Computed values

With PET-MAD, we obtain for orthorhombic NaLiTa2O6 (Immm) (temperature: 800) a mean linear thermal expansion from 300 K to 800 K in dynamics under a universal potential of 8.7 10⁻⁶/K.
With PET-MAD, we obtain for RbK3Pd2C4 (P3m1) (temperature: 800) a mean linear thermal expansion from 300 K to 800 K in dynamics under a universal potential of 25.1 10⁻⁶/K and a largest less least expansion among the cell's axes, from 300 K to 800 K, in dynamics under a universal potential of 51.1 10⁻⁶/K.
Calculations on triclinic TlAlSi2Te6 (P1) (temperature: 800) with PET-MAD yield a mean linear thermal expansion from 300 K to 800 K in dynamics under a universal potential of 16.9 10⁻⁶/K and a largest less least expansion among the cell's axes, from 300 K to 800 K, in dynamics under a universal potential of 2.5 10⁻⁶/K.
With PET-OMat, we obtain for rhombohedral MnMo2O7 (R-3) (temperature: 800) a mean linear thermal expansion from 300 K to 800 K in dynamics under a universal potential of 0.7 10⁻⁶/K and a largest less least expansion among the cell's axes, from 300 K to 800 K, in dynamics under a universal potential of 8.1 10⁻⁶/K.